We ran r²SCAN+rVV10 on orthorhombic Bi4In8SeS3 [C222] (remark: doubtful: it includes the strain energy of another functional's geometry) and found that its enthalpy of formation is -0.31 eV/atom.
We ran rMS-RPBEl on beta-Mn-type Al2Mo3C (remark: doubtful: it includes the strain energy of another functional's geometry) and found that its enthalpy of formation is -0.17 eV/atom.
When Ag5CuAu [P2/m] is calculated with DFT-PBEsol, the enthalpy of formation is 0.00 eV/atom.
We ran MACE-MPA-0 (machine-learned potential) on monoclinic MoNb10 [C2/m] and found that its enthalpy of formation is -0.02 eV/atom.